Computed values

With vdW-DF-C09, we obtain for orthorhombic Pt2GeSi (100) (Pmma) (d_slab = 4.9 Å) (remark: doubtful: it includes the strain energy of another functional's geometry) a surface energy of 1.12 J/m2.